Crystal; System; Theory; Remark; Energy relative to AbA Ba stacking [meV per unit cell]
an antiparallel bilayer of boron phosphide on MoS2 midway between AbA Ba and AbA Cb stacking; sites lettered from the bottom, anions in capitals, strained to a common lattice; HSE06-D3(BJ) on r²SCAN+rVV10 geometries; "not checked against measurements; sensitive to the layer spacing, which this method didn't relax"; -6.65